Calculated properties

With PBEsol0, we obtain for monoclinic Sr2CuP2O8 (C2/m) a largest spin moment on one atom of 0.740 μB and a median energy of the optical transitions of 15.35 eV.
With HSE06+BSE, we obtain for cubic cesium tetrathioarsenate (Cs3AsS4) (I-43m) a binding energy of the lowest direct exciton of 1.557 eV and an energy of the lowest bright exciton of 2.619 eV.